First-principles data

clean TiN(100), reaction [C2H3O2]* + HfCl4 → Cl* + [C2H3O2]HfCl3* at a full inhibitor layer of acetic acid (bound by AcOH → C2H3O2* + ½ H2; 5.6 per nm²), 1.78 nm² cell, gas at 10 Pa
functional: transition-state theory on optB88-vdW//r2SCAN+rVV10
remark: not checked against measurements; from a constrained structure, not a true saddle; in the adsorbed product the ligand only bridges to the surface; other bonds change too; with estimated vibrations
log10(k_−1/s⁻¹) for the reverse step at 250 °C: -4.3

W (110), bare, reaction HfCp(NMe2)3 → C11H22HfN3* + H* (by C-H scission; HfCp(NMe2)3 = (cyclopentadienyl)tris(dimethylamido)hafnium) at a full inhibitor layer of thiophene (bound by thiophene → C4H4S*; 2.7 per nm²), 1.48 nm² cell, gas at 10 Pa
functional: transition-state theory on rev-vdW-DF2//r2SCAN+rVV10
remark: not checked against measurements; a product has no bond to the surface, and might desorb; with estimated vibrations
log10(k_−1/s⁻¹) for the reverse step at 250 °C: 10.1